DFT results

Compound & Space group & Method & Cell volume per atom [Å^3/atom] \\
\hline
NbV3Rh4In2 & Amm2, orthorhombic & HISS & 15 \\